Calculated properties

Formula; Symmetry; System; Theory; Remark; Ionization potential (IP) [eV]
Si₂N₂O(010) surface; Cmc2₁; 8.3 Å film; HSE06; -; 7.48
BAlN₂(100) surface; Pmn2₁; 12.7 Å film; r2SCAN+rVV10; -; 5.17
GeSi₃(112̄0) surface; R3m; 3.9 Å film, hydrogen-capped; r2SCAN+rVV10; -; 5.18
CdZnNBr(112̄0) surface; R3m; 3.5 Å film; GGA-PBE; -; 4.53
Ti₂Pt₂GeSi(112̄0) surface; R3m; 4.2 Å film; r2SCANh; doubtful: the step to a band edge, which was taken from another method's bands, may not hold here; 4.37
Ge₂N₂O(010) surface; Cmc2₁; 8.7 Å film; GGA-PBEsol; -; 6.62
HgZn₂Se₃(100) surface; Imm2; 8.2 Å film; HSE06@PBE; -; 6.18
Al₄GeO₈(001) surface; C2/m; 15.1 Å film; GGA-PBEsol; -; 6.66